Computed values

We ran optB88-vdW on Sb2O2Se (Immm) and found that its density of states N(E) averaged over approximately EF ± 0.2 eV is 0.059 states/eV per atom.
When the Ca-Ag-Bi compound CaAgBi2 (P4/nmm) is calculated with SOGGA, the density of states N(E) averaged over approximately EF ± 0.2 eV is 0.475 states/eV per atom.
We ran DFT-PBEsol on the Cr-Fe-Co compound Cr2Fe3Co2 (Cm) and found that its density of states N(E) averaged over approximately EF ± 0.2 eV is 1.134 states/eV per atom, its spin polarization P close to the Fermi level is -7.05 % and its maximum local spin moment is 1.996 μB.
We ran mBEEF on Fr3Bi (P63/mmc) and found that its density of states N(E) averaged over approximately EF ± 0.2 eV is 0.578 states/eV per atom.